Calculated properties

crystal	system	functional	remark	isotropic hyperfine interaction constant A_iso for ⁸⁷Sr [MHz]	axial part (A∥ − A_iso)/2 of the ⁸⁷Sr hyperfine interaction [MHz]
antiferrodistortive O₃SrTi	Ag_Ti, charge 0, spin 1/2, about C1 symmetry, nucleus: Sr with 12 O at 2.57 to 2.95 Å, 3.39 Å from the atom with the most spin, mean of 2 alike	r²SCAN on HSE06 geometries	this charge is never the stable one; some of the distortion may be the host's own; the isotropic part lacks core polarization	1.35	-0.02
monoclinic O₂Zr	Sr_Zr, charge -1, spin 1/2, about C1 symmetry, nucleus: Sr with 7 O at 2.29 to 2.49 Å, part of the defect, 2.38 Å from the atom with the most spin	DD-PBE0 on HSE06 geometries	this charge is never the stable one; the isotropic part lacks core polarization	-16.5	-5.29
monoclinic HfO₂	N_O-Sr_Hf pair, charge +2, spin 1/2, on the O site with 3 Hf at a mean 2.08 Å, about C1 symmetry, nucleus: Sr with 7 O at 2.27 to 3.03 Å and 1 N at 2.99 Å, part of the defect, 2.99 Å from the atom with the most spin	DD-PBE0 on HSE06 geometries	the isotropic part lacks core polarization	0.45	-0.11